{"formula": "hexagonal lanthana", "case": "Hf–Hf complex (Hf_La–Hf_La), charge -1, spin 1/2, about C1 symmetry, nucleus: La with 7 O at 2.37 to 3.10 Å, with the most spin", "xc": "HSE06 hybrid DFT", "remark": "this charge is never the stable one; the cell is far too small for this state; the isotropic part lacks core polarization", "isotropic part of the ¹³⁹La hyperfine tensor [MHz]": 54.2, "axial component T of the ¹³⁹La A-tensor (A∥ = a_iso + 2T) [MHz]": 7.75}